Computed values

* cubic Y2O3, Al replacing Y paired with Ca replacing Y, charge -1, on the Y site with 6 O at 2.25 to 2.33 Å, atom: Ca with 6 O at 2.28 to 2.57 Å, part of the defect: PBEsol ΔSCF on r²SCAN geometries (remark: such values missed their lab check, which had only other elements) Ca 2p core-level binding energy shift relative to substitutional Ca on the Y site in charge state -1 0.20 eV
* cubic AlAs, missing As atom, net spin 0 μB at charge +3 and 1 μB at charge +2: HSE06 + one-dimensional multiphonon theory (remark: one charge is never the lowest (negative U); other routes probably dominate; such values missed their lab check badly, and real capture can be far faster) σ_p (direct multiphonon, 300 K, q = +2) 7.5e-22 cm², σ_p (direct multiphonon, 150 K, q = +2) 1e-22 cm², σ_p (direct multiphonon, 450 K, q = +2) 1.7e-21 cm², hole trapping coefficient at room temperature via direct multiphonon emission, trap charge state +2 prior to capture 9e-15 cm³/s, E_a of the hole-capture cross-section σ_p(T) around 300 K (initial charge state q = +2) 0.06 eV
* bare amorphous Al2O3, etch step *AlBr + HBr(g) → *AlBr-Br + H (on 1 Br) (HBr splitting its H-Br bond; once the site has reacted with 1 HBr), at a site with one Al that starts bonded to O at 1.71, O at 1.79, O at 1.82 and Br at 2.27 Å, 1.11 nm² cell: r²SCAN+rVV10 (remark: not checked against measurements; a lower path may exist; one patch of a glass that a learned potential made; other bonds change too; the product isn't quite the equation's) backward activation energy E_a,b 0.71 eV
* dissociation step Mo(CH2CHCHCH2)3(ad) → Mo(CH2CHCHCH2)2(ad) + CH2CHCHCH2(ad) on Mo(110) precovered with 1.7 × 10¹⁴ CH2CHCHCH2/cm², 1.75 nm² cell: harmonic transition-state theory on r²SCAN+rVV10//rev-vdW-DF2 (remark: the same calculation in rev-vdW-DF2 missed its lab check on clean surfaces' barriers; the barrier may be far too high, as the path may not begin at the reactant's lowest pose; a lower path, on which other bonds change too, may exist; only an estimate, as no saddle converged; may be too fast, as any rise to the separated fragments isn't counted) log10 of the forward rate constant in s⁻¹ at 200 °C -12.8, log10 of the forward rate constant in s⁻¹ at 300 °C -8.1, log10 of the forward rate constant in s⁻¹ at 400 °C -4.8